{"formula": "monoclinic Al₂GeO₅", "sg": "No. 15", "xc": "DFT-r2SCAN", "mass density [g/cm³]": 4.76, "cohesive energy [eV/atom]": 5.89}
{"formula": "cubic CaErNi₄ intermetallic", "sg": "No. 216", "xc": "DFT-PBE", "mass density [g/cm³]": 8.02, "DOS(EF) [per eV per atom]": 1.10}
{"formula": "rhombohedral SrPbTe₂ (strontium lead telluride)", "sg": "No. 166", "xc": "DFT-r2SCAN", "mass density [g/cm³]": 6.25, "E_compound − E_competing phases [meV/atom]": 24, "cohesive energy [eV/atom]": 3.54}
{"formula": "hexagonal Be₈Si₄Te₃Ti₉", "sg": "No. 189", "xc": "DFT-r2SCAN", "mass density [g/cm³]": 4.79, "E_compound − E_competing phases [meV/atom]": 77, "cohesive energy [eV/atom]": 4.61, "DOS(EF) [per eV per atom]": 0.57}
{"formula": "orthorhombic AgFe₃Cr₂S₈ (silver iron chromium sulfide)", "sg": "No. 44", "xc": "DFT-r2SCAN", "mass density [g/cm³]": 4.12, "E_compound − E_competing phases [meV/atom]": 58, "cohesive energy [eV/atom]": 4.03, "DOS(EF) [per eV per atom]": 0.27}
{"formula": "trigonal BaCa₂P₂ (barium calcium phosphide)", "sg": "No. 164", "xc": "r2SCAN+rVV10", "mass density [g/cm³]": 3.04, "E_compound − E_competing phases [meV/atom]": -37, "cohesive energy [eV/atom]": 4.11}
{"formula": "orthorhombic GdCo₂B₆ (gadolinium cobalt boride)", "sg": "No. 71", "xc": "DFT-r2SCAN", "mass density [g/cm³]": 7.10, "E_compound − E_competing phases [meV/atom]": 43, "cohesive energy [eV/atom]": 6.07, "DOS(EF) [per eV per atom]": 0.28}
{"formula": "monoclinic RbOH·3H₂O", "sg": "No. 7", "case": "without spin polarization", "xc": "r2SCAN+rVV10", "mass density [g/cm³]": 2.37, "cohesive energy [eV/atom]": 3.57}